formula & symmetry & system & measured & functional & result \\
\hline
MnO(OH) & Pnma & - & density = 4.2 g/cm³ (groutite, given as specific gravity) & r2SCAN & density 4.16 g/cm³; energy above competing phases -22 meV/atom; cohesive energy 4.52 eV/atom \\
orthorhombic Rb3ReO2N2 & Pmn21 & - & - & PBE & density 4.18 g/cm³; energy above competing phases -115 meV/atom; cohesive energy 4.40 eV/atom \\
cubic Tl4VCl6 & Im-3m & - & - & r2SCAN+U+rVV10 & density 5.06 g/cm³; energy above competing phases 81 meV/atom \\
SrMnSbAs & Imm2 & - & - & r2SCAN+rVV10 & density 5.56 g/cm³; energy above competing phases -4 meV/atom; cohesive energy 3.70 eV/atom; states at Fermi level 0.03 per eV per atom \\
rhombohedral NaCu4Te3 & R3m & - & - & r2SCAN & density 6.21 g/cm³; energy above competing phases 47 meV/atom; cohesive energy 3.17 eV/atom; states at Fermi level 0.41 per eV per atom \\
tetragonal HfFe4Si2 & P42/mnm & no spin & - & r2SCAN & density 8.96 g/cm³; cohesive energy 5.06 eV/atom; states at Fermi level 1.202 per eV per atom \\
hexagonal LiBaAs & P63/mmc & - & - & r2SCAN & density 4.44 g/cm³; cohesive energy 3.35 eV/atom \\
monoclinic Ge2OsI6 & C2/m & - & - & r2SCAN+rVV10 & density 5.97 g/cm³; cohesive energy 2.96 eV/atom \\
orthorhombic LaCoO3 (lanthanum cobaltite) & Pnma & - & LaCoO3 (R-3c): density = 7280 kg/m³ (298 K, theoretical density from lattice constants) & r2SCAN+U & density 6.85 g/cm³ \\
Cs3Si2O3(OH)5 & Cm & - & - & r2SCAN & density 3.46 g/cm³; energy above competing phases 12 meV/atom; cohesive energy 4.51 eV/atom \\
EuSi2O2N2 & Cmc21 & - & - & r2SCAN & density 5.20 g/cm³; cohesive energy 6.05 eV/atom \\
orthorhombic LaSnSi & Cmcm & - & - & r2SCAN & density 5.86 g/cm³; energy above competing phases 65 meV/atom; cohesive energy 4.60 eV/atom; states at Fermi level 0.43 per eV per atom \\